First-principles data

compound; case; functional; remark; 298 K reaction entropy at 1 bar [J/(mol K)]; ΔZPE_rxn [kJ mol⁻¹]
abstraction WOCl4(g) + CH3(g) → WOCl3(g) + CH3Cl(g); -; ωB97X-D3(BJ); -; 35.3; 16.3
gas-phase oxidative addition RhCp(CO) + CH3CH2I → Rh(C2H5)CpI(CO); -; ωB97X-D3(BJ); -; -186.6; 8.9
gas-phase ligand exchange Ir(acac)(CO)2 + SiH(CH3)3 → IrH(CO)2 + Si(CH3)3(OC(CH3)(CHC(CH3)(O))); acac: acetylacetonate; ωB97X-D3(BJ); -; 47.9; -6.1
Rh(CH2CHCH2)3 + Al(C2H5)3 → Rh(CH2CHCH2)2(C2H5) + Al(CH2CHCH2)(C2H5)2 (gas-phase ligand exchange); -; ωB97X-D3(BJ); -; 3.0; -0.7
gas-phase ligand exchange Rh(cod)Cp + AlH3 → RhH(cod) + AlH2Cp; cod: 1,5-cyclooctadiene; ωB97X-D3(BJ); -; 44.4; 3.9
gas-phase reaction Hf(CH3)2Cp2 + SiH3OH → Hf(OSiH3)(CH3)Cp2 + CH4; "second reactant: a molecular model of a lone silanol, in its smallest model; surface modeled: silica"; ωB97X-D3(BJ); -; -21.6; 2.7
protolysis reaction RhCl(CO)2(g) + (CH3)3CNH2(g) → Rh((CH3)3CNH)(CO)2(g) + HCl(g); -; ωB97X-D3(BJ); -; -30.4; -12.5
abstraction ZnCl2(g) + SiH3(g) → ZnCl(g) + SiH3Cl(g); -; ωB97X-D3(BJ); -; 3.9; 9.1
gas-phase insertion reaction of SiH2 with InCl3 giving In(SiH2Cl)Cl2; -; ωB97X-D3(BJ); -; -138.6; 16.5
oxidative addition step from Ru(dmbd)(CO)2 and NH3 to RuH(dmbd)(NH2)(CO)2 (gas phase); dmbd: 2,3-dimethylbutadiene; ωB97X-D3(BJ) (ωB97X-V for some structures); a species has a lower, rearranged form; -147.1; 0.7
Ga(CH3)3 + AlI3 → Ga(CH3)2I + Al(CH3)I2 (gas-phase ligand exchange); -; ωB97X-D3(BJ); -; 24.6; 1.3
gas-phase reaction HF + cyclo[CH2SiH2CH2SiH2] → CH3SiH2CH2SiH2F; "second reactant: a molecular model of a carbosilane ring of two Si; surface modeled: a low-k organosilicate"; ωB97X-D3(BJ); -; -106.3; 12.3
the gas-phase protolysis SnCl2 + N2H4 → Sn(NH2NH)Cl + HCl; -; ωB97X-D3(BJ); -; -16.2; -12.5
NbCl5 + AlH3 → NbHCl4 + AlH2Cl (gas-phase ligand exchange); -; ωB97X-D3(BJ); -; 27.9; 6.5
the gas-phase ligand exchange InF3 + SiH3N(CH3)2 → In(N(CH3)2)F2 + SiH3F; -; ωB97X-D3(BJ); -; 1.0; -0.5
the gas-phase reaction C6H5NH2 + cyclo[OSiH2OSiH2OSiH2] → C6H5NHSiH2OSiH2OSiH2OH; "second reactant: a molecular model of a siloxane ring of three Si; surface modeled: silica"; ωB97X-D3(BJ); -; -150.2; 0.8